{"compound": "fluorite-type AuGa2", "method": "PBE", "density of states N(E) averaged over approximately EF ± 0.2 eV [states/eV per atom]": 0.327, "mean Fermi velocity ⟨vF⟩ [10⁵ m/s]": 11.25}
{"compound": "LuGaSn", "space_group": "Imma", "system": "at p = 1.5 GPa", "method": "PBE", "V/N [Å³ per atom]": 22.7}